First-principles data

## gas-phase dissociative electron attachment e⁻ + WO2(OMe)2 → WO2(OMe) + OCH3⁻
r2SCAN-D4//ωB97X-D3(BJ) results
remark: not checked against measurements
minimum energy thermochemically required for the reaction at 0 K: 3.15 eV

## gas-phase dissociative electron attachment e⁻ + PHMe2 → PHMe⁻ + CH3
CCSD(T)//ωB97X-D3(BJ) results
remark: not checked against measurements
minimum energy thermochemically required for the reaction at 0 K: 2.17 eV

## gas-phase dissociative electron attachment e⁻ + WMe4 → WMe3⁻ + CH3
ωB97M-V//ωB97X-D3(BJ) results
remark: not checked against measurements; spin-contaminated
minimum energy thermochemically required for the reaction at 0 K: 2.76 eV

## gas-phase dissociative ionization e⁻ + Si(nPr)Cl → SiCl + nPr⁺ (rearranged) + 2 e⁻
CCSD(T)//ωB97X-D3(BJ) results
remark: not checked against measurements
minimum energy thermochemically required for the reaction at 0 K: 10.26 eV

## the gas-phase dissociative electron attachment e⁻ + InMe2(SMe) → InMe(SMe)⁻ + CH3
B2GP-PLYP-D3(BJ)//ωB97X-D3(BJ) results
remark: not checked against measurements
minimum energy thermochemically required for the reaction at 0 K: 0.74 eV

## the gas-phase dissociative ionization e⁻ + Si(NMe2)3(OEt) → Si(NMe2)3 + OEt⁺ (rearranged) + 2 e⁻
PBE0-D3(BJ)//ωB97X-D3(BJ) results
remark: not checked against measurements
minimum energy thermochemically required for the reaction at 0 K: 11.26 eV

## gas-phase dissociative electron attachment e⁻ + TeCl(NMe2) → Te(NMe2) + Cl⁻
r2SCAN-D4//ωB97X-D3(BJ) results
remark: not checked against measurements
minimum energy thermochemically required for the reaction at 0 K: -0.84 eV

## the gas-phase dissociative electron attachment e⁻ + MoH3 → MoH2 + H⁻
B2GP-PLYP-D3(BJ)//ωB97X-D3(BJ) results
remark: not checked against measurements
minimum energy thermochemically required for the reaction at 0 K: 1.86 eV

## gas-phase ion-pair formation e⁻ + Ru(CO)3(NMe3) → Ru(CO)2(NMe3)⁻ + CO⁺ + e⁻
B2GP-PLYP-D3(BJ)//ωB97X-D3(BJ) results
remark: not checked against measurements
minimum energy thermochemically required for the reaction at 0 K: 15.02 eV

## the gas-phase dissociative ionization e⁻ + Ru(CO)3(N2) → Ru(CO)3⁺ + N2 + 2 e⁻
PBE0-D3(BJ)//ωB97X-D3(BJ) results
remark: not checked against measurements
minimum energy thermochemically required for the reaction at 0 K: 8.40 eV

## electron-induced ion-pair dissociation of gaseous GeCl3(NH2) into NH2⁺ and GeCl3⁻
ωB97M-V//ωB97X-D3(BJ) results
remark: not checked against measurements
minimum energy thermochemically required for the reaction at 0 K: 10.77 eV

## gas-phase dissociative ionization e⁻ + 4-ClC6H4NH2 → C6H5ClN (SMILES [NH]c1ccc(Cl)cc1) + H⁺ + 2 e⁻, parent molecule: 4-chloroaniline
ωB97M-V//ωB97X-D3(BJ) results
minimum energy thermochemically required for the reaction at 0 K: 17.32 eV

## F atom elimination from GeFCl2 upon gas-phase electron capture to leave the GeCl2⁻ anion
ωB97M-V//ωB97X-D3(BJ) results
remark: not checked against measurements
minimum energy thermochemically required for the reaction at 0 K: 1.69 eV

## the gas-phase dissociative electron attachment e⁻ + SOF4 → SOF3 + F⁻
PBE0-D3(BJ)//ωB97X-D3(BJ) results
remark: not checked against measurements
minimum energy thermochemically required for the reaction at 0 K: 0.30 eV

## loss of neutral SiCl2 on electron ionization of gaseous SiCl2(NiPr2) to leave a rearranged NiPr2⁺ cation and 2 free electrons
B2GP-PLYP-D3(BJ)//ωB97X-D3(BJ) results
remark: not checked against measurements
minimum energy thermochemically required for the reaction at 0 K: 7.32 eV

## the gas-phase dissociative electron attachment e⁻ + AlCl3(CO) → AlCl3⁻ + CO
PBE0-D3(BJ)//ωB97X-D3(BJ) results
remark: not checked against measurements
minimum energy thermochemically required for the reaction at 0 K: -0.89 eV